First-principles data

[r²SCAN+rVV10 on r²SCAN geometries] initially bare amorphous HfO2, with O replaced by 2 Cl at 7.5 per nm², recoil ejection of HfCl3 from the surface, kick along the outward normal to the group HfCl3 as a whole, which has 3 Hf-Cl bonds to the surface and whose Hf lies 1.39 Å below the highest atom, 1.19 nm² cell at 0 K (remark: not checked against measurements; a learned potential made the glass): frozen-geometry removal energy E_rem of neutral HfCl3 = 6.80 eV
[RPBE on r²SCAN geometries] molybdenum (100) (clean starting surface, added fluorine coverage 5.1 nm⁻²), recoil ejection of Mo from the surface, kick along the outward normal to the Mo atom, which has 9 Mo-Mo and 1 Mo-F bonds to the surface and lies 1.48 Å below the highest atom, 0.79 nm² cell at 0 K (remark: the same calculation in r2SCAN missed its lab check on differences between elements' cohesive energies): unrelaxed binding energy of Mo (cost of removal as a neutral atom, all atoms fixed) = 6.48 eV
[r²SCAN+rVV10 on r²SCAN geometries] (100)-oriented TiN with 5.6 × 10¹⁴ hydrogen atoms/cm² added to its bare surface, recoil ejection of NH2 from the surface, kick along the outward normal to the group NH2 as a whole, which has 2 N-Ti bonds to the surface and whose N lies 0.71 Å below the highest atom, 0.71 nm² cell at 0 K (remark: not checked against measurements): frozen-geometry removal energy E_rem of neutral NH2 = 4.19 eV
[r²SCAN+rVV10 on r²SCAN geometries] initially bare Ge(100), with buckled dimers (p(2×2)), then modified (added O: 0.8 per nm²), recoil ejection of GeO from the surface, kick along the outward normal to the group GeO as a whole with ligands that it shared with its neighbours, which has 2 Ge-Ge and 1 O-Ge bonds to the surface and whose Ge lies 0.07 Å below the highest atom, 1.28 nm² cell at 0 K (remark: the same calculation in r2SCAN missed its lab check on differences between elements' cohesive energies): frozen-geometry removal energy E_rem of neutral GeO = 4.63 eV
[r²SCAN+rVV10 on r²SCAN geometries] fluorinated rutile SnO2(110), with 4.7 terminal F and 4.7 bridging F per nm², recoil ejection of F from the surface, kick along the outward normal to the F atom, which has 1 F-Sn bond to the surface and is outermost, 1.29 nm² cell at 0 K (remark: not checked against measurements; not converged with the k-mesh): unrelaxed binding energy of F (cost of removal as a neutral atom, all atoms fixed) = 4.43 eV
[RPBE on r²SCAN geometries] rearranged form of amorphous Al2O3 with F, then modified (O replaced by 2 F: 0.9 per nm²), recoil ejection of AlF from the surface, kick along the outward normal to the group AlF as a whole with ligands that it shared with its neighbours, which has 3 Al-O, 1 Al-F and 1 F-Al bonds to the surface and whose Al lies 3.95 Å below the highest atom, 1.11 nm² cell at 0 K (remark: not checked against measurements; a learned potential made the glass): frozen-geometry removal energy E_rem of neutral AlF = 11.84 eV
[PBEsol on r²SCAN geometries] β-Si3N4(0001) with 6.0 Si-H and 6.0 NH per nm², recoil ejection of SiH from the surface, kick along the outward normal to the group SiH as a whole, which has 3 Si-N bonds to the surface and whose Si lies 1.16 Å below the highest atom, 1.50 nm² cell at 0 K (remark: not checked against measurements): frozen-geometry removal energy E_rem of neutral SiH = 13.49 eV
[RPBE on r²SCAN geometries] initially bare MgO(100), then modified (O replaced by 2 F: 5.7 per nm²), recoil ejection of F from the surface, kick along the outward normal to the F atom, which has 3 F-Mg bonds to the surface and is outermost, 1.41 nm² cell at 0 K (remark: not checked against measurements): unrelaxed binding energy of F (cost of removal as a neutral atom, all atoms fixed) = 7.13 eV
[DFT-r2SCAN] single-layer MoS2 in which S has been replaced by O at a density of 8.6 per square nanometre, recoil ejection of Mo from the surface, kick along the outward normal to the Mo atom, which has 3 Mo-S and 3 Mo-O bonds to the surface and lies 1.63 Å below the highest atom, 1.40 nm² cell at 0 K (remark: not checked against measurements): unrelaxed binding energy of Mo (cost of removal as a neutral atom, all atoms fixed) = 13.45 eV
[DFT-r2SCAN] initially bare Al(100), then modified (added F: 0.8 per nm²), recoil ejection of AlF from the surface, kick along the outward normal to the group AlF as a whole with ligands that it shared with its neighbours, which has 8 Al-Al and 1 F-Al bonds to the surface and whose Al lies 1.16 Å below the highest atom, 1.27 nm² cell at 0 K (remark: this method missed its lab check on differences between elements' cohesive energies): frozen-geometry removal energy E_rem of neutral AlF = 2.81 eV
[PBEsol on r²SCAN geometries] initially bare amorphous InGaZnO4, with O replaced by 2 F at 3.4 per nm², recoil ejection of ZnF from the surface, kick along the outward normal to the group ZnF as a whole with ligands that it shared with its neighbours, which has 2 Zn-O, 2 Zn-F and 1 F-Ga bonds to the surface and whose Zn lies 1.20 Å below the highest atom, 1.16 nm² cell at 0 K (remark: not checked against measurements; a learned potential made the glass): frozen-geometry removal energy E_rem of neutral ZnF = 8.24 eV
[DFT-r2SCAN] pristine Si(100) in the p(2×2) buckled-dimer reconstruction after an uptake of 8.5 Cl atoms nm⁻², recoil ejection of SiCl2 from the surface, kick along the outward normal to the group SiCl2 as a whole, which has 2 Si-Si bonds to the surface and whose Si lies 3.57 Å below the highest atom, 1.18 nm² cell at 0 K (remark: this method missed its lab check on differences between elements' cohesive energies): frozen-geometry removal energy E_rem of neutral SiCl2 = 3.75 eV
[r²SCAN+rVV10 on r²SCAN geometries] bare bixbyite Y2O3(111), recoil ejection of O from the surface, kick along the outward normal to the O atom, which has 3 O-Y bonds to the surface and is outermost, 1.94 nm² cell at 0 K (remark: not checked against measurements): unrelaxed binding energy of O (cost of removal as a neutral atom, all atoms fixed) = 9.62 eV
[DFT-r2SCAN] rearranged form of bare β-Ga2O3(010), then modified (O replaced by 2 Cl: 0.7 per nm²), recoil ejection of GaCl from the surface, kick along the outward normal to the group GaCl as a whole with ligands that it shared with its neighbours, which has 3 Ga-O and 1 Cl-Ga bonds to the surface and whose Ga lies 0.93 Å below the highest atom, 1.37 nm² cell at 0 K (remark: not checked against measurements): frozen-geometry removal energy E_rem of neutral GaCl = 7.67 eV
[DFT-r2SCAN] rearranged form of fluorinated wurtzite ZnO(10-10), with F, recoil ejection of O from the surface, kick along the outward normal to the O atom, which has 4 O-Zn bonds to the surface and lies 1.75 Å below the highest atom, 1.34 nm² cell at 0 K (remark: not checked against measurements): unrelaxed binding energy of O (cost of removal as a neutral atom, all atoms fixed) = 7.02 eV
[r²SCAN+rVV10 on r²SCAN geometries] H-terminated Si0.5Ge0.5(100)-(2×1) (one H per dimer atom) after addition of 2.4 HCl per nm², recoil ejection of H from the surface, kick along the outward normal to the H atom, which has 1 H-Ge bond to the surface and lies 1.84 Å below the highest atom, 1.22 nm² cell at 0 K (remark: not checked against measurements): unrelaxed binding energy of H (cost of removal as a neutral atom, all atoms fixed) = 3.19 eV